According to SevenNet-0 (machine-learned potential), GaSiO3 (P-31m) has a G_VRH of 52.83 GPa, a Young's modulus E in the Hill approximation of 137.6 GPa, an elastic modulus C11 of 225.7 GPa, an elastic modulus C12 of 84.63 GPa, an elastic modulus C13 of 53.94 GPa and an elastic modulus C33 of 210.1 GPa.
According to DFT (PBEsol), the rubidium zinc hydride Rb2ZnH4 (I4/mmm) has a G_VRH of 13.88 GPa, a Young's modulus E in the Hill approximation of 33.81 GPa, an elastic modulus C11 of 43.52 GPa, an elastic modulus C12 of 17.55 GPa and an elastic modulus C13 of 9.15 GPa.
According to DFT (PBEsol), AgHg2BSe4 (Pmn21) has a G_VRH of 18.79 GPa, a Young's modulus E in the Hill approximation of 50.93 GPa, a maximum phonon frequency at Γ (simulation cell) of 565.3 cm^-1, a Poisson's ratio ν_H in the Hill approximation of 0.355, a longitudinal acoustic velocity (polycrystalline average) of 3.358 km/s and a transverse sound velocity v_t of the polycrystalline aggregate of 1.592 km/s.
At the EAM (force field) level, W5Ag (Cmmm) shows a G_VRH of 124.2 GPa, a Young's modulus E in the Hill approximation of 320.6 GPa, a Poisson's ratio ν_H in the Hill approximation of 0.290, a longitudinal acoustic velocity (polycrystalline average) of 4.930 km/s, a transverse sound velocity v_t of the polycrystalline aggregate of 2.681 km/s and a Debye temperature Θ_D from the average sound velocity of 350.1 K.
At the PET-OMAD-S (machine-learned potential) level, the Ti-Nb-Mo compound TiNbMo6 (Amm2) shows a G_VRH of 71.30 GPa, a Young's modulus E in the Hill approximation of 193.3 GPa, a Poisson's ratio ν_H in the Hill approximation of 0.355, a longitudinal acoustic velocity (polycrystalline average) of 5.759 km/s, a transverse sound velocity v_t of the polycrystalline aggregate of 2.728 km/s and a Debye temperature Θ_D from the average sound velocity of 366.3 K.
At the PET-OMat-S+D3(BJ) (machine-learned potential) level, Al3AsSb2 (Pmm2) shows a G_VRH of 31.26 GPa, a Young's modulus E in the Hill approximation of 79.86 GPa, a Poisson's ratio ν_H in the Hill approximation of 0.278, a theoretical Vickers hardness (H_v, empirical model) of 4.720 GPa, a longitudinal acoustic velocity (polycrystalline average) of 4.967 km/s and a transverse sound velocity v_t of the polycrystalline aggregate of 2.757 km/s.
At the SevenNet-0 (machine-learned potential) level, MgZn2SbAs (C2/m) shows a G_VRH of 11.18 GPa, a Young's modulus E in the Hill approximation of 31.25 GPa, a maximum phonon frequency at Γ (simulation cell) of 181.5 cm^-1, a Poisson's ratio ν_H in the Hill approximation of 0.398, a longitudinal acoustic velocity (polycrystalline average) of 3.530 km/s and a transverse sound velocity v_t of the polycrystalline aggregate of 1.454 km/s.
At the SevenNet-0 (machine-learned potential) level, the aluminum tungsten oxide Al6WO12 (R-3) shows a G_VRH of 101.4 GPa, a Young's modulus E in the Hill approximation of 261.4 GPa, an elastic modulus C11 of 341.9 GPa, an elastic modulus C12 of 128.8 GPa, an elastic modulus C13 of 152.6 GPa and an elastic modulus C33 of 312.3 GPa.
According to PET-OMat-S (machine-learned potential), the Ti-Pt compound Ti2Pt3 (I4/mmm) has a G_VRH of 65.84 GPa, a Young's modulus E in the Hill approximation of 176.6 GPa, an elastic modulus C11 of 270.9 GPa, an elastic modulus C12 of 110.9 GPa, an elastic modulus C13 of 154.8 GPa and an elastic modulus C33 of 299.5 GPa.
According to DFT-LDA, the zirconium sulfide ZrS2 (Fd-3m) has a G_VRH of 28.91 GPa, a Young's modulus E in the Hill approximation of 71.29 GPa, an elastic modulus C11 of 70.92 GPa, an elastic modulus C12 of 31.25 GPa, an elastic modulus C44 of 37.22 GPa and a maximum phonon frequency at Γ (simulation cell) of 335.0 cm^-1.
At the DFT (PBEsol) level, GaB3As2PSb (Cm) shows a G_VRH of 81.94 GPa, a Young's modulus E in the Hill approximation of 197.0 GPa, a Poisson's ratio ν_H in the Hill approximation of 0.202, a theoretical Vickers hardness (H_v, empirical model) of 12.37 GPa, a longitudinal acoustic velocity (polycrystalline average) of 6.494 km/s and a transverse sound velocity v_t of the polycrystalline aggregate of 3.967 km/s.
According to MACE-MPA-0+D3(BJ) (machine-learned potential), GaNbO4 (I-4m2) has a G_VRH of 46.27 GPa, a Young's modulus E in the Hill approximation of 127.3 GPa, an elastic modulus C11 of 279.2 GPa, an elastic modulus C12 of 146.5 GPa, an elastic modulus C13 of 133.3 GPa and an elastic modulus C33 of 193.4 GPa.
According to DFT (PBEsol), Al4N3P (Cm) has a G_VRH of 76.97 GPa, a Young's modulus E in the Hill approximation of 197.3 GPa, a Poisson's ratio ν_H in the Hill approximation of 0.281, a theoretical Vickers hardness (H_v, empirical model) of 11.62 GPa and a longitudinal acoustic velocity (polycrystalline average) of 9.218 km/s.
At the MACE-MPA-0 (machine-learned potential) level, ordered ZrCu2Si0.5Ge1.5 (Amm2) shows a G_VRH of 52.71 GPa, a Young's modulus E in the Hill approximation of 139.8 GPa, a maximum phonon frequency at Γ (simulation cell) of 424.4 cm^-1, a ΔE_mix vs. I4/mmm ZrCu2Si2 and I4/mmm ZrCu2Ge2 of -2.426 meV atom⁻¹, a Poisson's ratio ν_H in the Hill approximation of 0.327 and a longitudinal acoustic velocity (polycrystalline average) of 5.254 km/s.
At the DFT-LDA level, ordered GeI0.75Br1.25 (Cm) shows a G_VRH of 11.17 GPa, a Young's modulus E in the Hill approximation of 28.48 GPa, a maximum phonon frequency at Γ (simulation cell) of 197.0 cm^-1, a ΔE_mix vs. P-3m1 GeI2 and P-3m1 GeBr2 of 5.930 meV atom⁻¹ and a Poisson's ratio ν_H in the Hill approximation of 0.275.
According to DFT (PBEsol), TaPtGa (F-43m) has a G_VRH of 75.57 GPa, a Young's modulus E in the Hill approximation of 200.6 GPa, an elastic modulus C11 of 261.0 GPa, an elastic modulus C12 of 159.7 GPa and an elastic modulus C44 of 98.84 GPa.
According to DFT (PBEsol), the silver zinc gallium selenide AgZnGaSe3 (Cm) has a G_VRH of 21.73 GPa, a Young's modulus E in the Hill approximation of 58.30 GPa, a Poisson's ratio ν_H in the Hill approximation of 0.342, a longitudinal acoustic velocity (polycrystalline average) of 4.011 km/s, a transverse sound velocity v_t of the polycrystalline aggregate of 1.968 km/s and a Debye temperature Θ_D from the average sound velocity of 229.1 K.
At the PET-OMat-S (machine-learned potential) level, the cesium rubidium palladium hydride CsRbPdH2 (R3m) shows a G_VRH of 4.17 GPa, a Young's modulus E in the Hill approximation of 11.14 GPa, an elastic modulus C11 of 16.02 GPa, an elastic modulus C12 of 9.50 GPa, an elastic modulus C13 of 7.59 GPa and an elastic modulus C33 of 21.35 GPa.
According to DFT (PBEsol), In5AlSb5As (P3m1) has a G_VRH of 21.92 GPa, a Young's modulus E in the Hill approximation of 56.71 GPa, an elastic modulus C11 of 78.97 GPa, an elastic modulus C12 of 31.89 GPa, an elastic modulus C13 of 26.52 GPa and an elastic modulus C33 of 84.89 GPa.
According to MACE-MPA-0 (machine-learned potential), the cobalt palladium zinc nitride CoPdZn2N (P4/mmm) has a G_VRH of 35.60 GPa, a Young's modulus E in the Hill approximation of 98.11 GPa, an elastic modulus C11 of 155.8 GPa, an elastic modulus C12 of 91.92 GPa, an elastic modulus C13 of 131.2 GPa and an elastic modulus C33 of 281.8 GPa.
According to PET-OMAD-S (machine-learned potential), TaTiSi2P2 (P4mm) has a G_VRH of 108.0 GPa, a Young's modulus E in the Hill approximation of 263.6 GPa, an elastic modulus C11 of 278.2 GPa, an elastic modulus C12 of 107.5 GPa, an elastic modulus C13 of 78.63 GPa and an elastic modulus C33 of 329.4 GPa.
At the SevenNet-l3i5 (machine-learned potential) level, SrGeSO6 (P312) shows a G_VRH of 54.44 GPa, a Young's modulus E in the Hill approximation of 141.0 GPa, an elastic modulus C11 of 249.9 GPa, an elastic modulus C12 of 107.0 GPa, an elastic modulus C13 of 51.21 GPa and an elastic modulus C33 of 159.6 GPa.
According to DFT (PBEsol), the Ca-Au compound Ca2Au (I4/mmm) has a G_VRH of 16.60 GPa, a Young's modulus E in the Hill approximation of 42.62 GPa, an elastic modulus C11 of 63.13 GPa, an elastic modulus C12 of 24.03 GPa, an elastic modulus C13 of 20.66 GPa and an elastic modulus C33 of 44.16 GPa.
At the PET-OMAD-S+D3(BJ) (machine-learned potential) level, the magnesium mercury zinc telluride MgHg2Zn3Te6 (P3m1) shows a G_VRH of 13.88 GPa, a Young's modulus E in the Hill approximation of 37.93 GPa, an elastic modulus C11 of 66.25 GPa, an elastic modulus C12 of 41.20 GPa, an elastic modulus C13 of 31.38 GPa and an elastic modulus C33 of 86.80 GPa.